Simulation summary

CuGaMgMnO4 (space group I-4) by r2SCAN+U -> shear modulus 34 GPa, Young's modulus 93 GPa